DFT results

## perovskite YGaO3 (Pnma)
an optimally tuned hybrid (PBE-based) results
tuned amount of Fock exchange in the short range: 26.2 %
Wannier function spread (tuning orbital): 1.16 Å²

## CuLiTe (P4/nmm, tetragonal)
an optimally tuned hybrid (PBE-based) results
tuned amount of Fock exchange in the short range: 31.1 %
Wannier function spread (tuning orbital): 3.15 Å²

## Sb2Si3S6 (P-1, triclinic)
an optimally tuned hybrid (PBE-based) results
tuned amount of Fock exchange in the short range: 24.5 %
Wannier function spread (tuning orbital): 2.74 Å²

## SrCuScTe3 (Cmcm)
an optimally tuned hybrid (PBE-based) results
tuned amount of Fock exchange in the short range: 33.1 %
Wannier function spread (tuning orbital): 3.09 Å²